{"formula": "Mg2Pd3Au4", "sg": "C2/m", "xc": "r²SCAN", "shortest Mg–Pd bond length [Å]": 2.79, "shortest Pd–Au bond length [Å]": 2.82}
{"formula": "Nb3C", "sg": "Pmmn", "xc": "r²SCAN", "shortest Nb–C bond length [Å]": 2.12}